Calculated properties

DFT (r2SCAN) gives the Mo<sub>In</sub>-O<sub>i</sub> associate in bixbyite In<sub>2</sub>O<sub>3</sub> (charge +1, C1 symmetry, local vibrational mode: the 3rd highest of 6, mostly of atoms other than the defect's O) (remark: its lab check passed, but had no case like this) a harmonic ¹⁶O → ¹⁸O isotope shift for the defect O atom of -1.3 cm-1.